DFT-HSE06 run on substitutional C at the Si site near the interface between SiO2 and the polar faces of 4H-SiC, SiO2/4H-SiC interface #2 (C-face, (000-1)), 1.3 Å on the amorphous SiO2 side, bonded to 4 O (remark: one site in one model; involves a charge that breaks a bond of the interface's own) finished: net spin moment, q = -2 = 0.00 μB, shortest interatomic distance from the C atom to a bonded neighbour, O, charge state -2 = 1.248 angstrom, IAO charge on the carbon atom (q = -2) = 0.79 e
DFT-HSE06 run on O_i near the a-Al2O3/bixbyite In2O3(001) interface, 7.5 Å into the bixbyite In2O3 from interface 1, bonded to 1 In + 2 O at charge +2, bonded to 4 In at charge -2 (remark: one site in one model) finished: net spin moment, q = 0 = 0.00 μB, closest-neighbor bond length of the O atom, to another O, charge state 0 = 1.456 angstrom, IAO charge on the oxygen atom (q = 0) = -0.46 e
DFT-HSE06 run on Si4O5N2 on Si(001), Si dangling bond (backed by three Si, a centre of the Pb family) with added O near the interface, 0.9 Å into the Si from interface 1 (remark: one site in one model; the passivant also bonds to other atoms; its rebonding leaves an atom further out short of a bond) finished: net spin moment, q = -1 = 0.00 μB, shortest interatomic distance from the O atom to a bonded neighbour, Si, charge state -1 = 1.635 angstrom, IAO charge on the oxygen atom (q = -1) = -0.94 e
DFT-HSE06 run on arsenic vacancy with 2 added hydrogen atoms near the interface of Al2O3 on As-terminated In0.5Ga0.5As(001), interface 1 (Al2O3 on the upper As-terminated In0.5Ga0.5As(001) face), 1.1 Å into the In0.5Ga0.5As (remark: one site in one model; the passivant doesn't stay bonded at the defect; its depth differs with its charge) finished: net spin moment, q = +4 = 1 μB, Hirshfeld spin population of the most spin-polarized atom, In, charge state +4 = 0.42 μB
DFT-HSE06 run on N replacing O near the interface of an amorphous HfO2 layer on amorphous InGaZn4O7, z = 5.5 Å into a-HfO2 (z = 0 at interface 2), bonding neighbors: 4 Hf (remark: one site in one model) finished: net spin moment, q = +3 = 2 μB, shortest interatomic distance from the N atom to a bonded neighbour, O, charge state +3 = 1.236 angstrom, IAO charge on the nitrogen atom (q = +3) = -0.11 e, Hirshfeld spin population of the most spin-polarized atom, N, charge state +3 = 1.16 μB
DFT-HSE06 run on Ga replacing Hf near the interface of an amorphous HfO2 layer on amorphous InGaZnO4, z = 2.0 Å into a-HfO2 (z = 0 at interface 2), bonding neighbors: 6 O (remark: one site in one model) finished: net spin moment, q = -1 = 0.00 μB, shortest interatomic distance from the Ga atom to a bonded neighbour, O, charge state -1 = 1.822 angstrom, IAO charge on the gallium atom (q = -1) = 1.04 e
DFT-HSE06 run on vacant O site near the interface of SiO2 on the (001) surface of Si0.75Ge0.25 strained to Si, z = 5.6 Å into a-SiO2 (z = 0 at interface 1), bonding neighbors: 2 Si (remark: one site in one model) finished: net spin moment, q = 0 = 0.00 μB, smallest Si-Si interatomic distance across the vacant site (charge state 0) = 2.52 angstrom
HSE06+D3(BJ) run on interstitial O atom close to the interface of amorphous HfO2 with single-layer MoS2, 0.2 Å into the monolayer MoS2 from interface 2, bonded to 1 Hf + 1 S at charge 0, bonded to 1 H + 2 Hf at charge -2 (remark: one site in one model; the defect moves or rebonds away from this site; its depth differs with its charge) finished: net spin moment, q = -2 = 0.00 μB, shortest interatomic distance from the O atom to a bonded neighbour, H, charge state -2 = 0.989 angstrom, IAO charge on the oxygen atom (q = -2) = -0.75 e
HSE06+D3(BJ) run on an O dangling bond (backed by one Al) with Cl in place of the O near the interface of amorphous Al2O3 on monolayer WSe2, 1.2 Å into the amorphous Al2O3 from interface 2 (remark: one site in one model) finished: net spin moment, q = 0 = 0.00 μB, shortest interatomic distance from the Cl atom to a bonded neighbour, Al, charge state 0 = 2.130 angstrom, IAO charge on the chlorine atom (q = 0) = -0.32 e
DFT-HSE06 run on a Si dangling bond (backed by three N) with As in place of the Si near the interface of Si3N4 on the polar faces of Al0.25Ga0.75N, 5.1 Å into the amorphous Si3N4 from interface 2, the N face, (000-1), of Al0.25Ga0.75N against Si3N4 (remark: one site in one model) finished: net spin moment, q = -2 = 0.00 μB, shortest interatomic distance from the As atom to a bonded neighbour, N, charge state -2 = 1.888 angstrom, IAO charge on the arsenic atom (q = -2) = 0.35 e
DFT-HSE06 run on As vacancy in the interfacial region of pseudomorphic In0.5Ga0.5As on InP(001), at a depth of 9.6 Å in the In0.5Ga0.5As from interface 2, with 2 Ga + 2 In as nearest neighbors (remark: one site in one model) finished: net spin moment, q = -2 = 1 μB, shortest Ga-In distance across the vacancy in charge state -2 = 2.75 angstrom, Hirshfeld spin population of the most spin-polarized atom, Ga, charge state -2 = 0.16 μB
DFT-HSE06 run on near-interface C_O plus F in an a-SiO2/a-InGaZnO4 stack, 1.7 Å into the a-InGaZnO4 from interface 1 (remark: one site in one model; the passivant doesn't stay bonded at the defect) finished: net spin moment, q = +3 = 0.00 μB
DFT-HSE06 run on an O vacancy near the interface of nitrided SiO2 on Si(001), 2.7 Å into the amorphous SiO2 from interface 1, at a site bonded to 2 Si (remark: one site in one model) finished: net spin moment, q = 0 = 0.00 μB, smallest Si-Si interatomic distance across the vacant site (charge state 0) = 2.35 angstrom
DFT-HSE06 run on Hf on Si's site near the interface of Hf0.5Zr0.5O2/SiO2 on Si(001), in amorphous Hf0.5Zr0.5O2, 0.1 Å from the first SiO2/Hf0.5Zr0.5O2 interface (interface 2), site coordinated by 4 O (remark: one site in one model) finished: net spin moment, q = -1 = 1 μB, shortest interatomic distance from the Hf atom to a bonded neighbour, O, charge state -1 = 1.915 angstrom, IAO charge on the hafnium atom (q = -1) = 1.46 e, Hirshfeld spin population of the most spin-polarized atom, Zr, charge state -1 = 0.40 μB
DFT-HSE06 run on Zn replacing Al near the interface of an amorphous Al2O3 layer on amorphous InGaZn4O7, z = 0.9 Å into a-Al2O3 (z = 0 at interface 2), bonding neighbors: 5 O (remark: one site in one model) finished: net spin moment, q = -1 = 0.00 μB, shortest interatomic distance from the Zn atom to a bonded neighbour, O, charge state -1 = 1.966 angstrom, IAO charge on the zinc atom (q = -1) = 1.54 e
DFT-HSE06 run on O vacancy with 2 N in place of 2 O beside it near the interface of amorphous Al2O3 on ZnO(11-20), 0.5 Å into the a-Al2O3 from interface 1 (remark: one site in one model) finished: net spin moment, q = 0 = 0.00 μB
DFT-HSE06 run on Co substituting for Mo adjacent to V_Se in free-standing monolayer 2H-MoSe2 (remark: may be a broken-symmetry spin state; such sites, shapes and spins missed their lab check) finished: μ_spin, net, at charge +1 = 0.0 μB, μ_spin, net, at charge 0 = 1 μB, μ_spin, net, at charge -2 = 1 μB
DFT-HSE06 run on C on O's site with added H near the interface of amorphous Al2O3 on amorphous InGaZnO4, 2.8 Å into the amorphous InGaZnO4 from interface 1 (remark: one site in one model; its depth differs with its charge) finished: net spin moment, q = +3 = 0.00 μB
DFT-HSE06 run on a Si dangling bond (backed by two Si and one O) with P in place of the Si near the interface of HfSiO4 on Si(001), 0.6 Å into the Si from interface 2, the lower (001) face of Si against HfSiO4 (remark: one site in one model) finished: net spin moment, q = 0 = 0.00 μB, shortest interatomic distance from the P atom to a bonded neighbour, O, charge state 0 = 1.646 angstrom, IAO charge on the phosphorus atom (q = 0) = 0.34 e
DFT-HSE06 run on Ga substituting for As near the interface of Al2O3 with As-terminated GaAs(001), 1.5 Å into the GaAs from interface 2, the lower As-terminated (001) face of GaAs against Al2O3, at a site bonded to 1 Al + 1 As + 2 Ga (remark: one site in one model) finished: net spin moment, q = 0 = 0.00 μB, closest-neighbor bond length of the Ga atom, to another Ga, charge state 0 = 2.417 angstrom, IAO charge on the gallium atom (q = 0) = 0.06 e
DFT-HSE06 run on interstitial-type O defect near the boundary of non-crystalline ZrO2 on non-crystalline Al2O3, inside the amorphous Al2O3 film, 5.5 Å off interface 1, 0 state bonded to 2 aluminum and 1 oxygen, -2 state bonded to 4 aluminum (remark: one site in one model) finished: net spin moment, q = -1 = 1 μB, shortest interatomic distance from the O atom to a bonded neighbour, Al, charge state -1 = 1.789 angstrom, IAO charge on the oxygen atom (q = -1) = -0.73 e, Hirshfeld spin population of the most spin-polarized atom, O, charge state -1 = 0.57 μB
DFT-HSE06 run on an N vacancy with added H near the interface of Si3N4 on Si(001), 3.7 Å into the amorphous Si3N4 from interface 1 (remark: one site in one model) finished: net spin moment, q = -1 = 1 μB, shortest interatomic distance from the H atom to a bonded neighbour, Si, charge state -1 = 1.556 angstrom, IAO charge on the hydrogen atom (q = -1) = -0.21 e, Hirshfeld spin population of the most spin-polarized atom, Si, charge state -1 = 0.21 μB
DFT-HSE06 run on H interstitial near where pseudomorphic Al0.25Ga0.75As meets the (001) face of GaAs, 5.7 Å deep in GaAs (interface 1), coordination 1 As + 1 Ga in charge state +1, 1 Ga in charge state -1 (remark: one site in one model) finished: net spin moment, q = +1 = 0.00 μB, shortest interatomic distance from the H atom to a bonded neighbour, As, charge state +1 = 1.527 angstrom, IAO charge on the hydrogen atom (q = +1) = -0.05 e
DFT-HSE06 run on oxygen vacancy (V_O) in the vicinity of the SiO2/Ge(001) interface, distance to interface 2 = 0.7 Å, in a-SiO2, nearest neighbors 1 × Ge, 1 × Si (remark: one site in one model) finished: net spin moment, q = +2 = 0.00 μB, shortest Si-Ge distance across the vacancy in charge state +2 = 4.36 angstrom
DFT-HSE06 run on interstitial-type O defect near the boundary of non-crystalline HfO2 on non-crystalline In3GaZn2O8, 5.4 Å deep in the amorphous In3GaZn2O8 measured from interface #2, number of bonds: 2 to O for charge +2 e, 2 to In and 1 to Zn for charge -2 e (remark: one site in one model; its depth differs with its charge) finished: net spin moment, q = +2 = 0.00 μB, closest-neighbor bond length of the O atom, to another O, charge state +2 = 1.408 angstrom, IAO charge on the oxygen atom (q = +2) = 0.00 e
DFT-HSE06 run on nitrogen-vacancy–hydrogen complex near the interface of Si3N4-capped polar GaN, 5.1 Å into amorphous Si3N4 from interface 1 (Ga face, (0001), of GaN) (remark: one site in one model; the passivant doesn't stay bonded at the defect; its rebonding leaves an atom further out short of a bond; its depth differs with its charge) finished: net spin moment, q = +1 = 1 μB, shortest interatomic distance from the H atom to a bonded neighbour, N, charge state +1 = 1.019 angstrom, IAO charge on the hydrogen atom (q = +1) = 0.31 e, Hirshfeld spin population of the most spin-polarized atom, Si, charge state +1 = 0.53 μB
DFT-HSE06 run on substitutional C at an inner N site in a freestanding WSi2N4 monolayer (remark: such sites, shapes and spins missed their lab check) finished: μ_spin, net, at charge -1 = 0.0 μB, nearest-neighbor C–Si distance in charge state -1 = 1.77 angstrom, Bader charge of the C atom in charge state -1 = -1.83 e
DFT-HSE06 run on an O vacancy with added H near the interface of SiO2 on GaN(1-100), 0.7 Å into the amorphous SiO2 from interface 1 (remark: one site in one model; the passivant doesn't stay bonded at the defect; its depth differs with its charge) finished: net spin moment, q = +2 = 1 μB, shortest interatomic distance from the H atom to a bonded neighbour, O, charge state +2 = 1.014 angstrom, IAO charge on the hydrogen atom (q = +2) = 0.41 e, Hirshfeld spin population of the most spin-polarized atom, Ga, charge state +2 = 0.50 μB
DFT-HSE06 run on V_O with NH added, near the amorphous HfO2/amorphous In2O3 interface, 5.4 Å into the a-HfO2 from interface 1 (remark: one site in one model; the passivant doesn't stay bonded at the defect; its depth differs with its charge) finished: net spin moment, q = +6 = 0.00 μB
DFT-HSE06 run on vacancy on the Si site with added H near the Si2N2O/Si(001) interface, in the silicon, 3.5 Å away from interface 1 (remark: one site in one model; a broken-symmetry spin state) finished: net spin moment, q = 0 = 1 μB, shortest interatomic distance from the H atom to a bonded neighbour, Si, charge state 0 = 1.492 angstrom, IAO charge on the hydrogen atom (q = 0) = -0.08 e, Hirshfeld spin population of the most spin-polarized atom, Si, charge state 0 = 0.58 μB
DFT-HSE06 run on interstitial-type O defect near the boundary of non-crystalline Al2O3 on non-crystalline In3GaZn2O8, d = 0.3 Å into a-Al2O3 (interface 1), coordination 3 Al for charge 0 and 3 Al + 1 In for charge -2 (remark: one site in one model; the defect moves or rebonds away from this site; its depth differs with its charge) finished: net spin moment, q = -1 = 1 μB, shortest interatomic distance from the O atom to a bonded neighbour, Al, charge state -1 = 1.783 angstrom, IAO charge on the oxygen atom (q = -1) = -0.90 e, Hirshfeld spin population of the most spin-polarized atom, O, charge state -1 = 0.57 μB
DFT-HSE06 run on Si dangling bond (backed by three O) with Al in place of the Si near the interface of SiO2 on Si0.5Ge0.5(001) strained to Si, 3.2 Å into the a-SiO2 from interface 2 (remark: one site in one model) finished: net spin moment, q = 0 = 0.00 μB, shortest interatomic distance from the Al atom to a bonded neighbour, O, charge state 0 = 1.666 angstrom, IAO charge on the aluminum atom (q = 0) = 1.52 e